DFT results

r2SCAN+rVV10 with HSE06 band edges predicts that MgGeAs₂(110) [I-42d] with a Ga₂Te₅(101) [I4/m] overlayer has a hole barrier from Ga₂Te₅ into MgGeAs₂ of -0.32 eV and an electron barrier from MgGeAs₂ into Ga₂Te₅ of -0.34 eV.
r2SCAN+rVV10 with HSE06 band edges gives AgInTe₂(110) [I-42d] with an InSb(110) [F-43m] overlayer (remark: not checked against measurements) a hole barrier from InSb into AgInTe₂ of 0.44 eV and an electron barrier from AgInTe₂ into InSb of -0.26 eV.